Calculated properties

K$_{2}$NaI$_{3}$ (P-3m1)
functional: optB88-vdW
electron band mass: 0.31 m_0

In4Al4PAs7 (R3m)
functional: HSE06
electron band mass: 0.09 m_0

BiScS$_{3}$ (R3c)
functional: mTASK
electron band mass: 0.79 m_0

Al$_{2}$Au$_{2}$SSe$_{3}$ (C2)
functional: r2SCAN
electron band mass: 0.34 m_0

Al$_{5}$P$_{2}$As$_{3}$ (I-4m2)
functional: MGGAC
remark: doubtful
electron band mass: 0.34 m_0

FeGe$_{2}$ (P4$_{2}$/mnm)
functional: r2SCAN
remark: doubtful: the gap is so narrow that the bands may be inverted
electron band mass: 1.10 m_0

LiGeP (P3m1)
functional: r2SCAN
electron band mass: 0.39 m_0

CsSbS$_{2}$ (R3m)
functional: PBEsol
electron band mass: 0.22 m_0